ZB GaAs, W in an interstitial position (W<sub>i</sub>), charge +3, spin 3/2, about Td symmetry, nucleus: As with 4 Ga at 2.51 to 2.53 Å and 1 W at 2.81 Å, 2.81 Å from the atom with the most spin, mean of 6 alike | DFT-HSE06 (remark: the isotropic part lacks core polarization; in a test radical the isotropic part was over 25% off the all-electron value) | ⁷⁵As isotropic hyperfine coupling constant a<sub>iso</sub>: 2.49 MHz | ⁷⁵As anisotropic hyperfine constant b (A∥ = a + 2b): 12.2 MHz